Simulation summary

formula; symmetry; case; method; remark; result
monoclinic ZrO2, space group P21/c, doped with magnesium (3.12% of cation sites) and containing 1.56% compensating oxygen vacancies; -; in-plane lattice fixed to the polar phase's (001) plane at +3% biaxial strain, most stable orientation of this phase, one Zr31MgO63 special quasirandom structure; HSE06 on r2SCAN+rVV10 geometries; not checked against measurements; calculated energy gap (counting any defect levels) 5.11 eV
near-interfacial V_O defect with one N atom added, a-SiO2 on a-InGaZnO4; -; in the amorphous SiO2, 1.6 Å away from interface 1; r²SCAN; "one site in one model; the same calculation in HSE06 missed its lab check"; E(0/-1) − E_V, with E_V of amorphous InGaZnO4 1.09 eV
GaP; -; H_i, charge -1, defect conc. 1E20 cm-3, w/o free-carrier scattering; HSE06 (partly with r2SCAN force constants) + T-matrix and Boltzmann transport; "the same calculation in r2SCAN missed its lab check on dopants that give free carriers; the defect's scattering is probably a little low; may not be converged in the phonon mesh"; "300 K lattice thermal conductivity with phonon MFPs boundary-limited to 20 nm 6.50 W/m-K; 300 K lattice thermal conductivity with phonon MFPs boundary-limited to 100 nm 13.5 W/m-K; 300 K lattice thermal conductivity with phonon MFPs boundary-limited to 1000 nm 24.2 W/m-K"
perovskite BaTiO3 with 4 Sn for Ti in 8 formula units; -; one quasi-random cell, stress-free; HSE06 on r2SCAN+rVV10 geometries; not checked against measurements; energy measured from the phase-separated perovskites 0.5 BaTiO3 + 0.5 BaSnO3 -0.9 meV per formula unit
a free-standing (112) film of 8 cation layers cut from tetragonal (P42/nmc) Hf0.5Zr0.5O2; -; indexed on a 3.6 × 3.6 × 5.2 Å cell, Hf and Zr in alternate planes, with 1 H2O taken up on each face per 37 Å² cell; PBEsol on r2SCAN+rVV10 geometries; "the same calculation in r2SCAN+rVV10 missed its lab check; it may have no barrier to the lower form; only metastable"; surface energy (mean of both faces, relative to the crystal and free H2O at 0 K) 0.62 J/m²
MgCp2 adsorbed on bare C54-TiSi2(001); -; adsorbed without dissociation, 0.64/nm²; r2SCAN+rVV10; "not checked against measurements; partly dissociated, with a bond stretched by over 18%; the thin slab distorts; the surface is metastable, as it has a lower form"; adsorbate binding energy E_b (more negative = stronger binding) -1.47 eV
SiO2 (amorphous, 4.1 surface OH per nm²); -; "surface O atom (bonded to Si, and to Hf of the adsorbate; accepting an H bond from O; 0.4 Å below the adsorbate-free surface's top heavy atom) beside reacted Hf(NEtMe)4 (turned into C12H33HfN4 (with H from the slab, on O)), areal coverage of 0.69 per square nanometer"; r2SCAN ΔSCF on r2SCAN+rVV10 geometries; "its lab check passed, but had no case like this; one small patch, and a learned potential made the glass; the surface is metastable, as it has a lower form; other products may be lower"; "O 1s core ionization energy (relative to the vacuum level of the surface with no adsorbate, calibrated using one experimental peak) 536.33 eV; O 1s chemical shift referenced to the substrate's own O 1s line -1.87 eV; ΔBE_initial(O 1s) vs. substrate peak -1.25 eV; screening component of the substrate-referenced oxygen 1s binding-energy shift -0.62 eV"
interstitial hydrogen in amorphous indium gallium zinc oxide (In:Ga:Zn = 2:3:1); -; q = -1, H–In = 1.96 and 2.02 Å, nearest O at 2.55 Å from H; r²SCAN; "a learned potential made the glass; this method's wavenumbers just missed their lab check"; "harmonic ν_max of H 1286 cm^-1; Bader charge of H -0.49 e"
Si(100) (2×1) reconstructed surface with every dimer atom capped by one H; -; reaction Si-H* + MoO2Cl2 → Si-MoO2Cl* + HCl (with one of its O inserted into a bond of the surface), simulation cell cross-section 1.18 nm²; optB88-vdW//r2SCAN+rVV10; "not checked against measurements; other bonds change too"; energy change of reaction from isolated reactants to adsorbed products 0.31 eV
β-Ga2O3; #12; Au_Ga, Wyckoff letter i, multiplicity 4, first shell of 6 O, mean neighbour distance 2.00 Å, atoms exchanged with the pure elements; HSE; not checked against measurements; "energy of defect formation with the Fermi level at the gap centre 6.86 eV; stable charge state q at midgap E_F 0.00 e; defect formation energy of the +2 charge state for E_F at the valence band edge 3.46 eV; defect formation energy of the +1 charge state for E_F at the valence band edge 4.84 eV; defect formation energy of the 0 charge state for E_F at the valence band edge 6.86 eV; defect formation energy of the -1 charge state for E_F at the valence band edge 10.11 eV"
amorphous Sn-Zn oxide (Sn:Zn = 2:1); -; -; r²SCAN; "a learned potential made the glass; not checked against measurements"; "average bonded Sn-O interatomic distance 2.084 Å; average bonded Zn-O interatomic distance 2.039 Å; mean Sn coordination number 5.83; mean Zn coordination number 4.41; mean O coordination number 3.21"
wurtzite GaN; P63mc; Hg on Ga's site, net spin 2 μB at charge +1 and 1 μB at charge 0; HISS; -; "mass-weighted displacement ΔQ between charge states +1 and 0 3.33 amu^½ Å; largest atom displacement on changing charge state, +1/0 0.21 Å"